Computed values

We ran r²SCAN+rVV10 on LaAgGeTe3 (space group P21/m) and found that its C44 is 21.1 GPa, its C55 is 17.5 GPa, its C66 is 45.7 GPa, its C15 is -8.2 GPa, its C25 is -2.0 GPa and its C35 is -8.9 GPa. When GdRu4Sn6 (space group I-42m) is calculated with r2SCAN, the C11 is 216 GPa, the C12 is 79.3 GPa, the C13 is 88.4 GPa, the C33 is 226 GPa, the C44 is 65.2 GPa and the C66 is 51.6 GPa.